Calculated properties

formula, symmetry, case, theory, remark, result
C40H60N2O6, P-1, -, PET-OMAD-S+D3(BJ) (machine-learned potential), doubtful: the cell isn't fully relaxed, lowest ω_opt(Γ) (< 0 if imaginary) 27.03 cm^-1
NaAuSe, Cmcm, -, DFT-PBEsol, doubtful: it relaxed to a cell whose proportions differ from the given one's by over 8%, E_f -0.55 eV atom⁻¹
Hg₂Mg₆S₇Se, P3m1, -, MACE-MPA-0 (machine-learned potential), -, Hill-averaged shear modulus GH 16.46 GPa; Young's modulus (Voigt–Reuss–Hill average) 44.61 GPa; elastic constant C11 75.25 GPa; elastic constant C12 45.23 GPa; elastic constant C13 36.04 GPa; elastic constant C33 77.98 GPa
Ga₇P₂Bi₄Sb, R3m, -, HSE12s, doubtful, calculated band gap 0.20 eV
EuCoRh₄P₂, Immm, -, DFT-PBEsol, without LO-TO splitting, maximum zone-center phonon frequency (no LO-TO splitting) 424 cm^-1
RuCo₂GeSi₂, Amm2, -, DFT-PBEsol, -, unit cell dimension a 2.857 Å; lattice constant b 4.039 Å; cell parameter along the c axis 12.12 Å; ρ 8.254 g/cm3; average nearest-neighbour interatomic distance 2.438 Å; smallest first-neighbour distance of silicon 2.407 Å
Ge₂CdO₂I₂, C2/m, -, r2SCAN+rVV10, -, calculated band gap 2.11 eV
V₄Pt, Fmmm, at 12 GPa, r2SCAN+rVV10, -, atomic volume 12.9 Å³/atom
GaAl3P2As2, Cmm2, -, SevenNet-l3i5 (machine-learned potential), -, atomic volume 22.1 Å³/atom
Ag6Si2O7, P2/c, -, DFT-HSE06, -, calculated minimum direct band gap 1.705 eV
Ba₂SrZr₂TiO₉, P3̄m1, -, SevenNet-0 (machine-learned potential), -, lowest ω_opt(Γ) (< 0 if imaginary) -88.55 cm^-1
Ge₅Si₈C, R3m, -, GFN1-xTB (tight binding), -, atomic volume 21.1 Å³/atom
WGe2, I4/mmm, -2.4% biaxial strain in the (110) plane, DFT-HSE06, -, atomic volume 14.4 Å³/atom
In₄NAs₂Sb, P4̄m2, -, WC, doubtful: it includes the strain energy of another functional's geometry, E_f 0.05 eV atom⁻¹
Hf₄Ni₄BiSb₃, Pmm2, -, rVV10, -, calculated band gap 0.00 eV
AuGaS2, P42/m, -, M05-2X, -, calculated minimum direct band gap 7.028 eV
Sc₃Ag₂, I4/mmm, -, DFT-PBEsol, -, DOS near EF (about ±0.2 eV) 1.178 states/eV per atom; Hill-averaged shear modulus GH 33.80 GPa; Young's modulus (Voigt–Reuss–Hill average) 88.18 GPa; elastic constant C11 102.5 GPa; elastic constant C12 63.89 GPa; elastic constant C13 64.21 GPa
Al₇N₃P₃As, Imm2, same cell size and shape as Ga₇N₃P₃As, DFT-r2SCAN, -, average nearest-neighbour interatomic distance 2.161 Å; mean first-shell distance at the Al site 2.197 Å
VFe2Pd6, Fmmm, -1% uniaxial strain along [001], PET-OMat-S (machine-learned potential), -, "strain energy per atom 0.492 meV/atom; uniaxial stress (+ tensile, − compressive) -1.089 GPa"
KSmSe₂, R3̄m, +2% strain applied along the [112̄0] axis, DFT-PBEsol, -, total magnetic moment per atom 1.25 Bohr magnetons per atom
La3CP, Cmcm, -, PET-OMAD-S (machine-learned potential), -, atomic volume 23.1 Å³/atom
WCu₅, P6̄2m, -, DFT (LDA), doubtful: it includes the strain energy of another functional's geometry, E_f 0.28 eV atom⁻¹
KBiN₂, Fd3̄m, -, r2SCAN+rVV10, -, atomic volume 26.4 Å³/atom
cubic SrVO₃, Pm3̄m, under +4.5% shear between [110] and [001], PBEsol+DMFT, -, calculated band gap 0.00 eV
Pt₅NiPdSi₂, I4̄m2, -, DFT-r2SCAN, -, calculated band gap 0.00 eV
NbW3Se5Te3, P3m1, -, r2SCAN+D3(BJ), -, "ρ 8.690 g/cm3; average nearest-neighbour interatomic distance 2.597 Å; unit cell dimension a 3.421 Å; cell parameter along the c axis 26.82 Å; ⟨dNN⟩ (W site, 6-fold coordination) 2.603 Å"
InSc₃O₆, Cm, -, DFT-PBEsol, -, atomic volume 12.3 Å³/atom
Fe3AlInSi3, P-1, "+2% biaxial strain in the (001) plane, other dimensions held", DFT-HSE06, doubtful: two programs disagree under PBEsol, strain energy per atom 12.64 meV/atom
AgCuZnSnTe4, Ama2, -, DFT-PBEsol, -, atomic volume 29.5 Å³/atom
TaW₂SnS₈, P3m1, +3% strain applied along the [112̄0] axis, r2SCAN+rVV10, -, calculated band gap 0.00 eV
TiMoN₂, R3̄m, -, SCAN, -, DOS near EF (about ±0.2 eV) 0.517 states/eV per atom; average Fermi velocity 5.352 10⁵ m/s
Zr2TiWN4, C2/m, -, PBEsol+DMFT, -, calculated band gap 0.00 eV